Simulation summary

## bare (0001) surface of α-Al2O3, surface Al atom (bonded to 3 O, and to Cl of the adsorbate; 0.7 Å above the adsorbate-free surface's top heavy atom; one of 2 alike) beside reacted BCl3 (split into BCl2 (on Al and O) and Cl (on Al)), at a coverage of 0.73/nm²
r2SCAN on r2SCAN+rVV10 geometries results
remark: other products may be lower
Bader charge of Al (ground state): 2.47 e
Bader charge of Al (with the core hole, counting its charge): 2.88 e
range of the initial-state Al 2p3/2 shifts over the like atoms (highest less lowest): 0.28 eV